Simulation summary

| Crystal | Symmetry | System | Theory | Remark | Workfunction [eV] | experiment |
|---|---|---|---|---|---|---|
| TaPbS2 | P63/mmc | (11-20) surface, 4.9 Å film | DFT-LDA | - | 4.50 | - |
| (10-10) hexagonal manganese antimonide surface | - | 7.1 Å thick layer | DFT (PBE) | - | 4.66 | - |
| zirconium mononitride (ZrN) | - | (10-10) slab, approximately 8 Å thick, with Ta on the outermost Zr sites | r2SCAN meta-GGA | - | 3.81 | - |
| molybdenum diphosphide (MoP2) | Cmc21, #36 | (010)-oriented surface, 22.3 Å thick layer | DFT (PBEsol) | - | 4.85 | - |
| Y2C2IBr | - | selenium-for-bromine substitution (SeBr) in a sheet, sublattice concentration 1/4 | rev-vdW-DF2 | doubtful | 4.23 | - |
| (010) Hf2CN surface | Pmmn, #59 | 4.6 Å thick layer | DFT (PBE) | - | 2.50 | - |
| (11-20) rhombohedral silver antimony telluride surface | - | 6.4 Å thick layer | DFT (PBEsol) | - | 4.61 | - |
| FeB | Cmcm | (001) surface, 7.4 Å film | DFT (PBE) | - | 4.94 | FeB (Pnma): work function = 3.6 eV |